Simulation summary

Compound; Symmetry; System; Method; Remark; Result
TlYGeBr6; -; slab model of the (11-20) surface, film thickness ~14 Å, plane indexed on the ordered lattice; r²SCAN; -; E_vac − E_CBM 3.08 eV
SnSi3CGe3; R3m; Ga incorporated on the Sn sublattice, substituted fraction x = 1/4; r²SCAN; -; "lattice parameter along the a axis 3.801 Å; lattice parameter c 37.69 Å; mean distance between the dopant and its 3 nearest neighbours 2.218 Å; volumetric strain based on volume per atom -1.429 %"
ZrHf2N2(11-20) surface; R3m; 11.2 Å thick; HSE; -; DOS within ~0.2 eV of E_F 0.377 states/eV per atom
FeCoPt; I4mm; (110) surface, 9.5 Å film; GGA-PBEsol; -; "DOS within ~0.2 eV of E_F 1.109 states/eV per atom; spin polarization near E_F -58.61 %; highest spin moment of any atom 3.001 Bohr magnetons"
GaIr4Sc5; P4/mmm; neutral Ga antisite on the Ir site (site 1 of 2), simulation box of 40 atoms; SOGGA11; -; calculated HOMO-LUMO gap 0.000 eV
Sn4Zn2Sr3; -; slab model of the (110) surface, film thickness ~9 Å, plane indexed on the ordered lattice; r²SCAN; -; vacuum work function 3.24 eV
ZnHg2STe2(11-20) surface; P3m1; 4.4 Å thick; PET-MAD-S 1.6 (machine-learned potential); -; surface energy 0.18 J/m^2
Pb4Ru2CaSrO12; P-1; -; AM05; -; "DOS within ~0.4 eV of E_F 0.419 states/eV per atom; spin polarization near E_F 8.90 %; highest spin moment of any atom 0.999 Bohr magnetons"
AuBa2Sb(110) surface; Fm-3m; 5.7 Å thick; HISS; -; calculated band gap E_g 0.78 eV
Al3MgEu; F222; -; HSE; -; calculated band gap E_g 0.00 eV
As2OSeS; C2/m; -; rev-vdW-DF2; doubtful: the cell and its end members may not have kept one structure; alloy formation enthalpy from the C2/m parent compounds As2OS2 and As2OSe2 -3.638 meV/atom
SnLa2I2; P-3m1; two-dimensional crystal, 3 monolayers; HSE06+D3; -; "nearest-neighbor distance averaged over all atoms 3.254 Å; height difference Δz between the highest and lowest atoms 29.64 Å; average layer-to-layer distance 11.07 Å"
PtRhV6; Pm-3; Fe incorporated on the Rh sublattice, substituted fraction x = 1/4; r²SCAN; -; substitution energy E_sub 1.05 eV
GaNiFeNb; I-4m2; -; GGA-PBEsol; -; "elastic modulus C13 177.8 GPa; elastic modulus C33 294.2 GPa; elastic modulus C44 87.30 GPa; Voigt-Reuss-Hill Poisson ratio ν_VRH 0.345; longitudinal sound velocity v_l (polycrystalline) 5.903 km s⁻¹; S-wave velocity of the polycrystalline material 2.868 km s⁻¹"
TaCoBaO5(010) surface; C2/c; 9.5 Å thick; HSE; -; "nearest-neighbor distance averaged over all atoms 1.886 Å; vertical distance between the film's topmost and bottommost nuclei 8.469 Å; minimum interatomic distance 1.733 Å"
Al2CuNiIr2Ti2; P-4m2; neutral Ti antisite on the Cu site, 32-atom cell, μ_i = μ_i(pure element); r2SCAN+rVV10; -; energy of formation -0.34 eV
Ag2ZnSiO4; Pc; Ru substituting for Ag (site 2 of 2), 25% Ru; r²SCAN; doubtful; highest spin moment of any atom 1.982 Bohr magnetons
Pd2Pt9Ru; P4/mmm; Al incorporated on the Pt sublattice (site 1 of 4), substituted fraction x = 1/18; GGA-PBEsol; -; substitution energy E_sub -2.41 eV
RuFrF6; R-3m; neutral native F interstitial, simulation box of 24 atoms; r2SCAN+D3(BJ)-ATM; -; calculated HOMO-LUMO gap 0.366 eV
Zn2KCsAs2; P-3m1; -; TASK; -; directionally averaged hole effective mass (harmonic mean) 0.176 m_e
Co2TiSc(110) surface; Fm-3m; 4.3 Å thick; r²SCAN; doubtful: it includes the strain energy of another functional's geometry; surface energy 1.88 J/m^2
rock-salt YSb(001) surface; Fm-3m; 9.2 Å thick; PET-OMat-S (machine-learned potential); -; surface energy 0.53 J/m^2
SnGe5Si8; Cm; -; HSEsol; -; "calculated widest gap in the density of states around E_F 0.770 eV; calculated HOMO-LUMO gap 0.770 eV"
MoSCl3; P-1; As incorporated on the S sublattice, substituted fraction x = 1/8; HSE06+D3(BJ); doubtful; calculated widest gap in the density of states around E_F 1.502 eV
Sr3Ga3Al2; P21/m; -; HSE; -; DOS within ~0.4 eV of E_F 0.284 states/eV per atom
orthorhombic perovskite CrScO3(001) surface; -; 10.0 Å thick; HISS; not the ground state; total magnetic moment per atom 0.60 μB/atom
ScPtGa; Pnma; (010) surface, 6.5 Å film; GGA-PBEsol; -; DOS within ~0.2 eV of E_F 0.710 states/eV per atom
GaZr4Si; -; slab model of the (101) surface, film thickness ~8 Å, plane indexed on the ordered lattice; GGA-PBEsol; -; DOS within ~0.2 eV of E_F 0.944 states/eV per atom
W6PCl17; Imm2; neutral native Cl interstitial, simulation box of 24 atoms; rVV10; -; "total spin moment per cell 1.002 Bohr magnetons; highest spin moment of any atom 0.638 Bohr magnetons"
ZrGe5N8; I-4; neutral N vacancy (next to 3 Ge), 28-atom cell; GGA-PBEsol; -; "calculated widest gap in the density of states around E_F 0.619 eV; calculated HOMO-LUMO gap 0.000 eV"
GaNb4C2P(11-20) surface; P-6m2; 8.0 Å thick; optB88-vdW; -; DOS within ~0.2 eV of E_F 0.660 states/eV per atom
Ba2SrCa; F-43m; (110) surface, 6.6 Å film; r2SCAN+SOC; -; surface energy 0.36 J/m^2